Simulation summary

According to r²SCAN, one F atom captured by the N monovacancy in N6Ta5 in P6_3/mcm (remark: not checked against measurements; the real crystal is probably full of vacancies, unlike this ideal one) has a base-10 logarithm of the number of vacancies per host atom needed to bind half of the fluorine atoms at 100 °C of -36.7, a base-10 logarithm of the number of vacancies per host atom needed to bind half of the fluorine atoms at 400 °C of -20.6 and a base-10 logarithm of the number of vacancies per host atom needed to bind half of the fluorine atoms at 800 °C of -13.2.